Simulation summary

## Ge, defect pair of Bi at a substitutional site and P at a substitutional site
HSE06 hybrid DFT results
E_b (isolated defects minus complex) for Bi_Ge⁺ + P_Ge⁺ ⇌ (Bi_Ge–P_Ge)²⁺: -0.35 eV
E_b (isolated defects minus complex) for Bi_Ge⁺ + P_Ge⁺ + 2 e⁻ ⇌ (Bi_Ge–P_Ge)⁰: 0.60 eV

## AuInS (space group P2₁/c, no. 14), Cr substituting for In
r²SCAN with HSE06 band edges results
remark: further charges may be stable
unpaired electron count at charge +1: 2
unpaired electron count at charge 0: 3
unpaired electron count at charge -1: 4

## SrAu3Ga4 (space group P4/mmm), (100) surface, ending in Au2Ga2 over SrAuGa2
r2SCAN meta-GGA results
WF: 4.64 eV

## Sr₂TeF₂ (space group I4/mmm, no. 139), F-on-Te antisite defect
r²SCAN with HSE06 band edges results
unpaired electron count at charge +1: 0.00
unpaired electron count at charge 0: 1
unpaired electron count at charge -1: 0.00

## rutile MgF₂, Al substituting for Mg, growth conditions most conducive to defect formation
r²SCAN with HSE06 band edges results
remark: further charges may be stable
defect formation energy ΔH_D,q (q = +1, E_F = E_V): -6.17 eV
defect formation energy ΔH_D,q (q = -1, E_F = E_V): 12.31 eV

## Cu3SbSe3 (space group Pnma), Sb on Se's site, site 4c at 0.01 0.25 0.36, in the growth that favours it most
r²SCAN with HSE06 band edges results
defect formation energy ΔH_D,q (q = 0, E_F = E_V): 1.36 eV
defect formation energy ΔH_D,q (q = -1, E_F = E_V): 1.47 eV

## Ni1.25Mg0.75GeO4 (space group Fd-3m), random alloy
r²SCAN+U results
volume: 10.0 Å3/atom

## (011)-oriented Ru₇IrO₁₆ surface (space group Immm, no. 71), outermost layer Ru, subsurface O, RuO₂, O, Ru, O and IrO₂
r2SCAN meta-GGA results
WF: 4.41 eV

## AgBi₃O₂(PO₄)₂ (space group P1, no. 1), Sr substituting for Ag
r²SCAN with HSE06 band edges results
zero-phonon line (ZPL) for hole capture at q = 0: 2.80 eV
structural relaxation energy after a defect of charge 0 captures a hole: 1.25 eV
average phonon energy for hole capture in charge state 0: 43 meV
lower limit of the Huang-Rhys parameter for hole capture at q = 0: 29.3
classical nonradiative hole-trapping barrier (defect charge 0 before capture): 0.48 eV
vertical emission energy for radiative hole capture by the 0 state: 1.55 eV

## ZnO, defect pair of Ga substituting for Zn and Na substituting for Zn
HSE06 hybrid DFT results
remark: a level of Na_Zn may be missing
E_b (isolated defects minus complex) for p-type limit, E_F = E_v: 0.56 eV
E_b (isolated defects minus complex) for E_F = E_v + E_g/2: 0.56 eV
E_b (isolated defects minus complex) for n-type limit, E_F = E_c: 0.56 eV
E_b (isolated defects minus complex) for neutral defects: 3.09 eV

## Zr5Ga2C3 (space group R-3m), (01-12) surface, ending in Ga over Zr, Zr, C and ZrC
r2SCAN meta-GGA results
WF: 3.36 eV

## Te2SO7 (space group Pmn21), (110) surface, ending in O over 2 O
r²SCAN+rVV10 results
specific surface energy: 0.59 J/m²

## (111)-oriented L21 Pd₂HfSn surface, outermost layer half a layer of Sn, subsurface Pd
r2SCAN meta-GGA results
WF: 4.76 eV

## BiSbTe₃ (space group P2/m, no. 10), Bi self-interstitial
r²SCAN+rVV10 with HSE06 band edges results
remark: further charges may be stable
zero-phonon line (ZPL) for hole capture at q = +1: 0.46 eV
structural relaxation energy after a defect of charge +1 captures a hole: 0.37 eV
average phonon energy for hole capture in charge state +1: 9 meV
lower limit of the Huang-Rhys parameter for hole capture at q = +1: 41.2
classical nonradiative hole-trapping barrier (defect charge +1 before capture): 0.00 eV

## Fe₀.₇₅Mn₀.₂₅Pt (space group P4/mmm, no. 123), randomly mixed alloy
r2SCAN meta-GGA results
remark: One of its two starts of the spins gave no result, and may have been far lower, so its energies are only upper limits
average magnitude of the local Mn spin moment (atomic spheres): 3.96 μ_B
average magnitude of the local Fe spin moment (atomic spheres): 3.30 μ_B
average magnitude of the local Pt spin moment (atomic spheres): 0.42 μ_B

## C12H12Br2CdN2O2 (space group P-1), self-trapped hole
r²SCAN+rVV10 results
self-trapping energy: 0.23 eV
energy level above the valence band maximum: 1.34 eV
distortion energy E_dist: 1.11 eV

## (103)-oriented Ba₆ZnAl surface (space group I4/mmm, no. 139), outermost layer 3 Ba, subsurface Al
r2SCAN meta-GGA results
WF: 2.20 eV

## rocksalt PbTe (space group Fm-3m, no. 225), F substituting for Te, growth conditions most conducive to defect formation
r²SCAN+rVV10 with HSE06 band edges results
defect formation energy ΔH_D,q (q = +1, E_F = E_V): 0.42 eV
defect formation energy ΔH_D,q (q = -1, E_F = E_V): 2.46 eV

## (110)-oriented Hf₂NiRuSb₂ surface (space group I-42d, no. 122), outermost layer Hf₂NiRuSb₂, subsurface Hf₂NiRuSb₂, from the bulk band edges
r2SCAN meta-GGA results
electron affinity (EA): 3.57 eV

## (10-11)-oriented InP₃ surface (space group R-3m, no. 166), outermost layer In, subsurface P
r2SCAN meta-GGA results
outward relaxation of surface In atoms relative to the slab center: -0.39 Å

## BaPd₂P₄ (space group I4/mmm, no. 139)
r2SCAN meta-GGA results
formation energy from the elements: -0.76 eV atom⁻¹

## (01-12)-oriented rhombohedral FeF₃ surface, outermost layer half a layer of F, subsurface F and Fe, from the bulk band edges
HSE06 hybrid DFT results
E_vac − E_VBM: 11.78 eV

## Zr5GeSb3 (space group P63/mcm), (0001) surface, ending in Zr2Ge over Zr3Sb3
r2SCAN meta-GGA results
WF: 3.13 eV

## GaPoBr (space group P2₁/c, no. 14), interstitial H
HSE06 hybrid DFT results
ε(+/−) − E_v: 1.22 eV
E_c − ε(+/−): 0.97 eV

## NiPdAs (space group P-62m), (10-10) surface, ending in Pd over As
r2SCAN meta-GGA results
outward relaxation of surface Pd atoms relative to the slab center: -0.24 Å

## BaP2O6 (space group P212121), (010) surface, ending in O over P and 2 O, from the bulk band edges
HSE06 hybrid DFT results
E_vac − E_VBM: 9.89 eV

## ZnAlAsS (space group R3m, no. 160), S-on-As antisite defect
r²SCAN with HSE06 band edges results
ε(+/0) − E_v: 2.24 eV
E_c − ε(+/0): 0.03 eV

## (100)-oriented Zr₄NbGa₃ surface (space group I4/mcm, no. 140), outermost layer Zr, subsurface Ga
r2SCAN meta-GGA results
local magnetic moment of the topmost Zr atoms: 0.20 μ_B

## BiF₄ (space group I4/mmm, no. 139)
r²SCAN+rVV10 results
theoretical monolayer energy gap: 1.45 eV
theoretical smallest direct gap of the isolated layer: 1.84 eV
theoretical monolayer band gap with spin-orbit coupling: 1.44 eV

## CaWO4 (space group P2/c), (010) surface, ending in 2 O over Ca
r2SCAN meta-GGA results
scalar surface stress ½ Tr f (positive if tensile): 0.3 N/m

## Sr2CaWO6 (space group I4/m), O vacancy, site 4e at 0 0 0.27, in the growth that favours it most
r²SCAN with HSE06 band edges results
remark: further charges may be stable; The perfect crystal gains by a distortion that a defect or a carrier set off in another calculation, so it is probably unstable at 0 K, and these numbers are for the undistorted form
defect formation energy ΔH_D,q (q = +2, E_F = E_V): -5.97 eV
defect formation energy ΔH_D,q (q = +1, E_F = E_V): -2.47 eV
defect formation energy ΔH_D,q (q = 0, E_F = E_V): 2.06 eV

## (010)-oriented RuMo₂S₄ surface (space group P-1, no. 2), outermost layer S, subsurface MoS
r2SCAN meta-GGA results
scalar surface stress ½ Tr f (positive if tensile): 0.2 N/m